formula	space group	functional	result
Cd4SnS5	I4/mmm	MACE-MPA-0 (machine-learned potential)	elastic constant C44 23.96 GPa; Poisson's ratio (Hill average) 0.318; longitudinal speed of sound in a polycrystal 4.219 km/s; transverse speed of sound in a polycrystal 2.178 km/s; elastic Debye temperature 260.6 K
Al5N2P2Bi	I-4m2	PET-OMat-S (machine-learned potential)	elastic constant C44 9.15 GPa; Poisson's ratio (Hill average) 0.387; longitudinal speed of sound in a polycrystal 5.279 km/s; transverse speed of sound in a polycrystal 2.268 km/s; elastic Debye temperature 292.4 K
InAlPSb	P3m1	BEEF-vdW	elastic constant C44 21.88 GPa; Poisson's ratio (Hill average) 0.271; Vickers hardness (empirical estimate) 4.174 GPa; longitudinal speed of sound in a polycrystal 4.529 km/s; transverse speed of sound in a polycrystal 2.541 km/s; elastic Debye temperature 275.4 K
Cd4STe3	P3m1	SevenNet-0 (machine-learned potential)	elastic constant C44 8.88 GPa; Poisson's ratio (Hill average) 0.380; longitudinal speed of sound in a polycrystal 2.958 km/s; transverse speed of sound in a polycrystal 1.302 km/s; elastic Debye temperature 135.3 K